At the DD-PBE0 on HSE06 geometries level, Al replacing Hf adjacent to Al replacing Hf in ferroelectric orthorhombic HfO₂ (charge -1, spin 1/2, about C1 symmetry, nucleus: O with 1 Al at 1.87 Å and 2 Hf at 2.15 to 2.26 Å, 2.85 Å from the atom with the most spin) (remark: this charge is never the stable one; the electron may be partly the host's own) shows an a_iso(¹⁷O) of -5.91 MHz, a ¹⁷O dipolar hyperfine coupling T (A∥ = a_iso + 2T) of -5.70 MHz, a ¹⁷O nuclear quadrupole coupling e²Qq/h of 2.68 MHz and a spin-up minus spin-down electron count in the atom's Voronoi cell of 0.032 electrons.
At the DD-PBE0 on HSE06 geometries level, Hg on Al's site in alpha-Al2O3 (R-3c) (charge 0, spin 1/2, about C1 symmetry, nucleus: O with 3 Al at 1.87 to 2.02 Å and 1 Hg at 2.20 Å, with the most spin) shows an a_iso(¹⁷O) of -58.2 MHz, a ¹⁷O dipolar hyperfine coupling T (A∥ = a_iso + 2T) of -44.4 MHz, a ¹⁷O nuclear quadrupole coupling e²Qq/h of -4.63 MHz and a spin-up minus spin-down electron count in the atom's Voronoi cell of 0.255 electrons.
According to HSE06, P replacing Si adjacent to a Si-on-Hf antisite defect in HfSiO₄ (I4₁/amd, no. 141) (charge 0, spin 1/2, about C1 symmetry, nucleus: O with 2 Si at 1.66 to 1.78 Å and 1 Hf at 2.36 Å, 1.78 Å from the atom with the most spin) has an a_iso(¹⁷O) of -98.6 MHz, a ¹⁷O dipolar hyperfine coupling T (A∥ = a_iso + 2T) of -7.94 MHz, a ¹⁷O nuclear quadrupole coupling e²Qq/h of -4.95 MHz, an asymmetry parameter of the electric-field-gradient (EFG) tensor of 0.86, a spin-up minus spin-down electron count in the atom's Voronoi cell of 0.054 electrons and a s contribution to the site's PAW-sphere spin magnetisation of 0.011 electrons.
According to PBEsol on HSE06 geometries, Re on Ga's site in InGaZnO4 (P2/m) (Ga and Zn ordered in rows, charge +1, spin 3/2, about C1 symmetry, nucleus: O with 1 Ga at 1.87 Å, 1 Re at 1.99 Å and 1 Zn at 2.08 Å, 1.99 Å from the atom with the most spin) has an a_iso(¹⁷O) of -27.0 MHz, a ¹⁷O dipolar hyperfine coupling T (A∥ = a_iso + 2T) of 3.71 MHz, a ¹⁷O nuclear quadrupole coupling e²Qq/h of 5.05 MHz and a spin-up minus spin-down electron count in the atom's Voronoi cell of 0.154 electrons.